Crystal	Symmetry	Case	Theory	Remark	Result
bare Mo(110) surface	-	MoCl5 adsorbed on a full inhibitor layer of acetone (bound by acetone → C3H5O* + ½ H2; 4.6 per nm²), A = 1.54 nm² per cell	transition-state theory on rev-vdW-DF2//r²SCAN+rVV10	not checked against measurements; each molecule is taken to wait as the bound ion; the adsorbed precursor is ionized, so this holds only at about one per cell; with estimated vibrations	Arrhenius activation energy of molecular desorption (400 °C) 1.30 eV; log10 of the rate constant of molecular desorption in s⁻¹ (250 °C) 4.2; log10 of the rate constant of molecular desorption in s⁻¹ (400 °C) 7.1; log10 of the rate constant of molecular desorption in s⁻¹ (550 °C) 8.8
H2O2 adsorbed on Ni(111)	-	-	RPBE//rev-vdW-DF2	the same calculation in rev-vdW-DF2 missed its lab check	adsorption energy (negative if bound) -0.04 eV; formation energy (against H2O(g) and H2(g)) 3.45 eV
alpha-quartz SiO2	P3221	Al on Si's site, net spin 2 μB at charge +1 and 1 μB at charge 0	HSE	such values missed their lab check	effective phonon energy (charge +1, along the +1/0 configuration coordinate) 27 meV; relaxation energy (charge 0, from the geometry of charge +1) 1.09 eV; Huang Rhys factor (charge 0, from the geometry of charge +1) 23; effective phonon energy (charge 0, along the +1/0 configuration coordinate) 37 meV
polar orthorhombic (Pca21) ZrO2 with Lu on 12.5% of the cation sites and Nb on 12.5% of the cation sites	-	stress-free, single Zr24Lu4Nb4O64 special quasirandom structure, lowest-barrier path found without constraints for polarization reversal in 32 formula units	HSE06 on r²SCAN+rVV10 geometries	not checked against measurements	switching barrier 17.2 meV per formula unit
ZrO2:Nb,N (antipolar Pbca, Nb = 3.12% of cations, N = 1.56% of anions)	-	no applied stress, one SQS realization with cell contents Zr31NbO63N	HSE06 on r²SCAN+rVV10 geometries	not checked against measurements	calculated band gap (counting any defect levels) 4.47 eV
the gas-phase dissociative electron attachment e⁻ + SiPh(OMe) → SiPh + OCH3⁻	-	-	CCSD(T)//ωB97X-D3(BJ)	not checked against measurements	thermochemical threshold energy at 0 K 3.19 eV
bare Ru(0001)	-	reaction AlMe2(OiPr) → AlMe(OiPr)* + Me* (AlMe2(OiPr) = isopropoxodimethylaluminium) at a full inhibitor layer of butanethiol (bound by BuSH → C4H9S* + ½ H2; 5.7 per nm²), less one molecule per cell,, 1.57 nm² cell	optB88-vdW//r²SCAN+rVV10	not checked against measurements	reaction energy (from the separated reactants to the adsorbed products) -1.19 eV
aqueous-phase silicon–nitrogen bond hydrolysis assisted by H3PO4 in silicon nitride modeled as the Si(NH2)F2-NH2 cluster	-	microsolvated by 3 extra waters, 1 mol/L etchant, associative route	LC-ωPBE-D3(BJ)/SMD//B3LYP-D4	this method missed its lab check	Gibbs energy of the reactant complex relative to the separated reactants (25 °C) 20.4 kJ/mol; Gibbs energy of the first transition state relative to the separated reactants (Si-O forms and H transfer, 25 °C) 28.0 kJ/mol; Gibbs energy of the first intermediate relative to the separated reactants (adduct, 25 °C) -17.8 kJ/mol; Gibbs energy of the second transition state relative to the separated reactants (H transfer, 25 °C) -17.9 kJ/mol; Gibbs energy of the second intermediate relative to the separated reactants (adduct, 25 °C) -57.4 kJ/mol; Gibbs energy of the third transition state relative to the separated reactants (Si-O forms, 25 °C) -37.1 kJ/mol